Crystal & Case & Method & Remark & Result \\
\hline
(Y, Gd)-codoped HfO2 in the antipolar Pbca structure (6.25% and 6.25% cation substitution, respectively, with compensating vacancies at 3.12% of O sites) & stress-free, Hf28Y2Gd2O62 SQS supercell, one configuration & GGA-PBEsol & not checked against measurements & shortest lattice parameter of the pseudocubic cell 5.055 Å; intermediate pseudocubic lattice constant 5.109 Å; longest pseudocubic lattice constant 5.217 Å \\
GaAs (F-43m) at a substitutional Zr doping level of 3.4×10²⁰ cm⁻³ (Ga-site dopant fraction x = 1.56%) & periodic charge-neutral doping, pristine r2SCAN lattice constants, SOC not included & r²SCAN & not checked against measurements; dopant states pin the Fermi level, so the carrier count is an estimate & average majority-spin Zr d-level energy in the conduction band above the valence-band edge 1.17 eV; bottom of the Zr d level in the majority-spin channel of the conduction band, relative to the valence band maximum 1.05 eV; E_top − E_VBM of the majority-spin Zr d resonance in the conduction band 1.26 eV; filling of the majority-spin zirconium d level in the conduction band 45 %; zirconium share of the majority-spin Zr d band in the conduction band 67 % \\
substitutional gallium (Ga_Hf) near the interface in an amorphous HfO2-on-In3GaZn2O8 stack, both layers amorphous & 5.8 Å deep in the a-HfO2 layer measured from interface 2, bonded to 6 O & r²SCAN & one site in one model; a metastable level in HSE06; involves a charge at which the stack's own anions bond to each other; the same calculation in HSE06 missed its lab check & +1/0 trap level above the valence band edge of amorphous In3GaZn2O8 0.61 eV \\
additional iridium atom in the amorphous Ga2O3 matrix & q = +3, average of the lowest-energy sites of the cells & r²SCAN & a learned potential made the glass & Bader charge of Ir 1.35 e; total magnetic moment 1 μB \\